Computed values

r2SCAN run on Sc2In2AlN5 (1 0 0) surface [C2/m], film thickness 4.6 Å finished: mean NN distance = 2.081 Å, distance between the top and bottom atomic planes of the slab = 3.581 Å, shortest interatomic distance = 1.894 Å